Computed values

single Al adatom at a B-type step on Al(111) with Ge in every other edge site by r2SCAN+rVV10 (remark: this method missed its lab check on metal adatoms; the added element's arrangement is assumed; one such structure, met by chance) => free-atom-referenced adsorption energy once the atom has entered or restructured the surface -3.448 eV